Simulation summary

Formula, Space group, System, Functional, Remark, Result
titanium aluminide, P4/mmm, "migration of the carbon interstitial, at the energy maximum along the (001) in-plane migration path, 2 Al and 2 Ti around C", r²SCAN, "run without spin, though r2SCAN would give the crystal moments", shortest carbon-aluminum distance 1.90 Å; shortest carbon-titanium distance 2.10 Å; C offset from the nearest ideal Al position 1.52 Å; C jump distance 1.41 Å
rhodium aluminide, Pm-3m, "migration of the carbon interstitial, rate-limiting transition state for 3D diffusion, C with 4 Al and 2 Rh neighbors", r²SCAN, -, shortest carbon-aluminum distance 1.94 Å; shortest carbon-rhodium distance 1.94 Å; C offset from the nearest ideal Rh position 1.58 Å; C jump distance 1.49 Å
interstitial C at the Σ3 (112)[1-10] symmetric tilt grain boundary in L12 Al3Sc, -, 0.61 solute atoms per nm², r²SCAN, -, minimum C-Al internuclear distance 1.98 Å; minimum C-Sc internuclear distance 2.18 Å; dilation normal to the GB plane relative to the clean GB 0.01 Å